Crystal, Space group, Case, Method, Remark, Result
intermetallic NiCu₂Sn₄, C2/m, +1% uniaxial strain along [001], DFT (PBEsol), without LO-TO splitting, highest-frequency Γ mode without LO–TO splitting 229 cm⁻¹
Sr₃CaSb₈ (strontium calcium antimonide), Cm, -, DFT (PBEsol), -, ΔEf -0.69 eV atom⁻¹
LiBiTe₂ (lithium bismuth telluride), R3̄m, -, DFT-LDA, -, atomic volume 27.6 Å^3/atom
PbC₂Si₅, Cm, -, PET-MAD-S 1.6 (machine-learned potential), doubtful: it relaxed to a cell whose proportions differ from the given one's by over 8%, Voigt–Reuss–Hill shear modulus 60.19 GPa; VRH Young's modulus 151.6 GPa; ν_VRH 0.259; polycrystalline longitudinal elastic wave velocity vl 6.185 km s⁻¹; polycrystalline transverse sound velocity 3.526 km s⁻¹; elastic Debye temperature θD 463.7 K
cubic zirconium mononitride, -, -1.2% uniaxial strain along [001], revTPSS, -, average DOS within approximately ±0.2 eV of the Fermi level 0.327 states/eV per atom; average Fermi velocity 10.26 10⁵ m/s; ΔE vs. the undeformed cell 3.262 meV per atom; uniaxial stress (tension positive) -7.081 GPa
intermetallic ZrCo₃Al₂, P4/mmm, -, HSE06 hybrid DFT, -, lowest optical phonon frequency at Γ (imaginary shown as negative) 118.3 cm⁻¹
La6MoO12, R-3, at 6 GPa, DFT (PBEsol), -, atomic volume 15.0 Å^3/atom
CuZn2AlS4, I-42m, -, DFT-LDA, -, ΔEf -0.92 eV atom⁻¹